compound & system & functional & remark & segregation energy relative to the equivalent site in bulk CuAl₂ (negative if bound), most stable site [eV] \\
\hline
Sn substituting for Cu at the (211) twin boundary in θ-CuAl2 & 1.36 solute atoms per nm² & r²SCAN & not checked against measurements; may include another fault beside the boundary; a lower, rearranged form isn't counted & -0.38 \\